First-principles data

CuCd2AlTe4 [I-42m] by GAM -> me* 0.07 m0
TaPtSe3Te [Cm], biaxially strained by -1% in the (100) plane by r2SCAN+D3(BJ) -> cell parameter a 14.09 Å, b 3.605 Å, c-axis lattice parameter 6.095 Å, crystal density 8.792 g/cc, mean nearest-neighbour distance 2.541 Å, shortest Ta–neighbor distance in the first coordination shell 2.449 Å
NbOs3 [Pm-3m] by DFT-HSE06 -> K0 363 GPa
ScAu6Zn [P4/mmm], at the lattice parameters of TiAu6Zn by MGGAC -> computed bandgap energy 0.0 eV
ordered Cd0.2Hg0.8Se [I-4], biaxially strained by -4.5% in the (001) plane by PET-MAD-S 1.6+D3(BJ) (machine-learned potential) -> cell volume per atom 28 A^3/atom
Al2Ga6P2Sb5As [Cm] by DFT-r2SCAN -> cell volume per atom 26 A^3/atom
Pd4Zn3Al [I4/mmm] by DFT-HSE06 -> min. optical phonon freq. at Γ (imag. as negative) 88.29 cm^-1
VCo3 [I4/mmm], at the lattice parameters of VPd3 by DFT (LDA) (remark: doubtful) -> D(E) averaged from about 0.2 eV below to about 0.2 eV above EF 1.519 states/eV per atom, average electron speed at the Fermi level 2.111 10⁵ m/s, spin polarization near EF -66.57 %, maximum atom-resolved spin moment 1.400 μB